Calculated properties

ordered Hf0.5Zr0.5O2 [Pc], nitrogen on the oxygen site complexed with nitrogen on the oxygen site, chemically ordered alloy, most stable configuration at every charge state by DD-r2SCAN (remark: the supercell may bias an open shell's anisotropy; not checked against measurements) → lowest diagonal component of the elastic dipole tensor in its principal axes, for charge state +3 and a Fermi level at the valence band edge (positive if it swells the crystal) 10.6 eV, middle eigenvalue of the elastic dipole tensor, charge state +3, EF at the valence band maximum (positive for lattice expansion) 14.0 eV, P1 in the +3 charge state for EF = Ev (elastic dipole principal values ordered P1 ≥ P2 ≥ P3, positive for dilatation of the crystal) 23.8 eV
amorphous ternary oxide containing indium and zinc in a mole ratio of 1 to 2, O atom (bonded to 1 In and 3 Zn; 3.53 Å from the defect) (the lower in coupling of 2 such) at an O vacancy holding one H (charge +1; as H on metal; the missing O was bonded to 4 Zn; nearest metals Zn at 1.9 Å, Zn at 1.9 Å, Zn at 2.4 Å, Zn at 3.1 Å and Zn at 3.2 Å) by HSE06 on r2SCAN geometries (remark: such values missed their lab check; a learned potential made the glass) → nuclear quadrupole coupling constant C_Q of ¹⁷O -1.43 MHz
water-induced rupture of the Ge–Ge bond in the model germanium cluster GeH2(OH)-GeH3 with the aid of NH3 in aqueous medium, plus 3 explicit H2O, etchant conc. 1 M, proceeding associatively by r2SCAN-D4/SMD//B3LYP-D4 (remark: this method missed its lab check; the change with temperature is unreliable; ωB97M-V's barriers for Ge and SiGe are far above those from measured etch rates) → log10(k_Eyring/s⁻¹) per bond at 80 °C with 1 mol/L etchant -3.3
a regular Hf atom (as a self-trapping site) near the interface of HfO2/nitrided SiO2 on Si(001), 3.3 Å into the amorphous HfO2 from interface 3, the second interface of SiO2 with HfO2, at a site bonded to 5 O by r2SCAN (remark: one site in one model; shallow levels aren't counted) → equilibrium charge state for any Fermi level position in the Si gap 0.00 e